First-principles data

Task: estimate the LDA result for MgZnO2 (space group P4/mmm) (remark: doubtful: it includes the strain energy of another functional's geometry).
Answer: energy relative to the composition-weighted average of MgO and ZnO in their Fm$\bar{3}$m forms -7.525 meV atom⁻¹